[DFT (r2SCAN)] Li4BiRhO6 [C2]: Rh a-axis RMS displacement at 298 K = 0.059 angstrom, RMS atomic displacement (Rh, b axis, 298 K) = 0.062 angstrom, rms thermal displacement of Rh atoms parallel to c at 298 K = 0.065 angstrom, O a-axis RMS displacement at 298 K = 0.084 angstrom, RMS atomic displacement (O, b axis, 298 K) = 0.088 angstrom, rms thermal displacement of O atoms parallel to c at 298 K = 0.084 angstrom
[r2SCAN+rVV10] BaGa2As2 [P21/c], at 600 K: cubic force at classical thermal amplitudes (% of harmonic) = 28, percentage contribution of four-phonon processes to the scattering of heat-carrying phonons = 9, tunnelling contribution as a percentage of thermal conductivity = 16